Er2Be2SiO7 (P-42_1m, No. 113) by r²SCANh (remark: 4f moments left out) → net spin moment 0.00 Bohr magnetons per atom